Simulation summary

Mg₂BaSi₂ (I4/mmm), Al_Mg center, substituted fraction x = 1/10
functional: PET-OMAD-S (machine-learned potential)
substitution energy E_sub: 0.20 eV

Sc5Al3N8 (P-4), P substituting for N (next to 2 Al and 2 Sc), 1 in 16
functional: r2SCAN
substitution energy E_sub: 2.80 eV

K2Ba2Hg2BiSb (P-4m2)
functional: r2SCAN+D3(BJ)
reciprocal of the direction-averaged inverse hole effective mass: 0.319 mₑ

ZnPt₄Mg₃ (C2/m), Pb_Mg center (next to 8 Pt and 4 Zn), substituted fraction x = 1/12
functional: LDA
remark: doubtful
density of states N(E) averaged over approximately E_F ± 0.4 eV: 0.249 states/eV per atom

(100) ZnCd₂SeTe₂ surface (Cmc2₁), 13.2 Å slab
functional: r2SCAN
surface energy: 0.27 J/m2

Pd9ZnBi2 (P4/mmm)
functional: LDA
formation energy: -0.29 eV atom⁻¹

Mo₇W (P4/mmm), V_Mo× center (site 1 of 4), 32-atom supercell, W-rich conditions
functional: PBEsol
remark: doubtful
formation energy: 2.94 eV

TlBeCl₃ (C2/m)
functional: HSE06
calculated E_gap: 5.23 eV